Simulation summary

Q: What does vdW-DF2 give for tricarbonyl(2,3-dimethylbutadiene)ruthenium adsorbed on bare β-Mo2N(001) (non-dissociative adsorption, θ = 0.69 nm⁻²) (remark: the same calculation in r2SCAN+rVV10 missed its lab check; partly dissociated, with a bond stretched by over 18%; the surface is metastable, as it has a lower form)?
A: The E_slab+ads − E_slab − E_ads,free is -1.74 eV.

Q: What does rev-vdW-DF2 give for O2 adsorbed on Ni/Si-terminated NiSi(010) (axes b < a < c) (remark: this method missed its lab check; some starts fell apart, so it may be short-lived)?
A: The chemisorption or physisorption energy (negative if bound) is -3.28 eV and the formation energy relative to H2O(g) and H2(g) is 1.57 eV.

Q: What does optB88-vdW//rev-vdW-DF2 give for C2H4 adsorbed on Si-terminated MnP-type RhSi(011) (axes b < a < c) (remark: the same calculation in rev-vdW-DF2 missed its lab check)?
A: The chemisorption or physisorption energy (negative if bound) is -1.08 eV and the formation energy relative to CH4(g) and H2(g) is 1.24 eV.

Task: estimate the r2SCAN+rVV10 result for C2H5SH adsorbed on bare Al(111) (non-dissociative adsorption, θ = 0.91 nm⁻²) (remark: this method missed its lab check).
Answer: E_slab+ads − E_slab − E_ads,free -0.56 eV

Task: estimate the optB88-vdW//rev-vdW-DF2 result for MoOCl2 on the Si-terminated (110) surface of Mo3Si (remark: the same calculation in rev-vdW-DF2 missed its lab check; some starts fell apart, so it may be short-lived).
Answer: chemisorption or physisorption energy (negative if bound) -3.79 eV and formation energy taking Mo(s), HCl(g), H2O(g) and H2(g) as the reference states -3.01 eV

Q: What does rev-vdW-DF2//r2SCAN+rVV10 give for amorphous Ta2O5 bearing 4.7 OH per nm², with adsorbed HCl (non-dissociative adsorption, θ = 0.79 nm⁻²) (remark: not checked against measurements; one small patch, and a learned potential made the glass; the surface is metastable, as it has a lower form; at best metastable, as a reacted form is lower in r2SCAN+rVV10)?
A: The E_slab+ads − E_slab − E_ads,free is -0.44 eV.

Q: What does rev-vdW-DF2 give for the CF2/TiN(100) adsorption system with a bare substrate (non-dissociative adsorption, θ = 0.86 nm⁻²) (remark: the same calculation in r2SCAN+rVV10 missed its lab check)?
A: The E_slab+ads − E_slab − E_ads,free is -2.17 eV.

Q: What does rev-vdW-DF2 give for TiBr4 adsorbed on Al-terminated Al3Ti(110) (remark: this method missed its lab check; the program warned about an electronic state)?
A: The chemisorption or physisorption energy (negative if bound) is -2.30 eV and the energy of formation from Ti(s), HBr(g) and H2(g) is -7.19 eV.